reduced-density amorphous InGaZnO4 (ρ = 4.75 g cm⁻³), Ga atom (with a share of the trapped electrons; neighbours O at 1.80 and 1.93 Å; nearest metal In at 2.66 Å; 1.65 Å from the defect) at an O vacancy holding one H (charge -1; as H on metal; the missing O was bonded to 1 In and 2 Ga; nearest metals Ga at 1.6 Å, Ga at 1.8 Å, In at 2.3 Å, Zn at 3.2 Å and Zn at 3.2 Å)
functional: r2SCAN ΔSCF
remark: not checked against measurements; a learned potential made the glass; metals trap two of the electrons, and in HSE06 such forms are almost never as stable as charge +1; without the cell's charged background, about 0.2 eV higher per unit of positive charge
Ga 2p core-level shift (CLS) from the mean Ga binding energy in the pristine film: -0.03 eV